Simulation summary

Q: What does PBE give for rocksalt TaC (Fm-3m) (remark: without LO-TO splitting)?
A: The ω_max(Γ) is 542 cm^-1.

Q: What does MACE-MPA-0 (machine-learned potential) give for GeSnO3 (Amm2) (remark: without LO-TO splitting)?
A: The ω_max(Γ) is 671 cm^-1.

Task: estimate the PET-OMAD-S (machine-learned potential) result for HfSiC2 (P6_3mc) (remark: without LO-TO splitting).
Answer: ω_max(Γ) 800 cm^-1

Q: What does RPBE give for ordered Sn0.25Si0.75 (R3m) (+3% uniaxial strain along [0001], other dimensions held) (remark: without LO-TO splitting)?
A: The ω_max(Γ) is 433 cm^-1.